| compound | case | functional | remark | result |
|---|---|---|---|---|
| In-site vacancy near the interface of HfO2 atop In-terminated InAs(001) | 3.5 Å into the InAs from interface 2, the lower cation-terminated (001) face of InAs against HfO2, at a site bonded to 4 As | DFT-r2SCAN | one site in one model; one charge is only metastable; a nearby site is lower; a lower state of another sort isn't counted; not converged with the cell's size; the same calculation in HSE06 missed its lab check | (-1/-3) charge transition level above the VBM of InAs 0.48 eV |
| an As vacancy near the interface of Al2O3 on In-terminated InAs(001) | 8.2 Å into the InAs from interface 2, the lower cation-terminated (001) face of InAs against Al2O3, at a site bonded to 4 In | DFT-HSE06 | one site in one model; one charge is only metastable; a charge may be bound only by the small cell; this method missed its lab check | (-1/-2) charge transition level above the VBM of InAs 1.18 eV; E_CBM(InAs) − ε(-1/-2) -0.93 eV; (-1/-2) charge transition level above the VBM of amorphous Al2O3 2.98 eV; depth of the (-1/-2) defect level below the conduction band edge of amorphous Al2O3 2.46 eV |